Computed values

Compound & Symmetry & Theory & Lattice constant a [Å] & Lattice constant b [Å] & Lattice constant c [Å] & Density [g/cm³] & Mean distance to the nearest neighbour [Å] & Β of the conventional cell [°] \\
\hline
ZrNbSe$_4$ & P2/m & r2SCAN+D3(BJ) & 6.186 & 3.617 & 6.298 & 5.893 & 2.623 & 90.15 \\